Simulation summary

We ran r²SCAN on Ca2Ge (space group Fm-3m) (temperature: 900, doping: 20) and found that its conductivity mass with 10²⁰ electrons per cm³ at 900 K is 0.62 mₑ, its complexity factor with 10²⁰ electrons per cm³ at 900 K is 2.3, its peak power factor with electrons at 900 K for 10 fs along the best axis is 40.4 μW/(cm K²), its conductivity mass with 10²⁰ holes per cm³ at 900 K is 4.01 mₑ, its complexity factor with 10²⁰ holes per cm³ at 900 K is 2.9 and its peak power factor with holes at 900 K for 10 fs along the best axis is 67.2 μW/(cm K²).